First-principles data

[DD-PBE0 on HSE06 geometries] wurtzite AlN, pair made of a substitutional Zn impurity at the Al site and a vacancy on the Al sublattice (ZnAl–VAl), charge state -1, total spin 3/2, point group approx. Cs: sum of Al atomic spin populations = 0.02 electrons, sum of N atomic spin populations = 2.97 electrons, sum of Zn atomic spin populations = 0.01 electrons
[DD-PBE0 on HSE06 geometries] alpha-Al2O3 (space group R-3c), C on O's site next to C on O's site, charge -1, spin 1/2, about C1 symmetry: sum of Al atomic spin populations = 0.17 electrons, sum of C atomic spin populations = 0.71 electrons, sum of O atomic spin populations = 0.12 electrons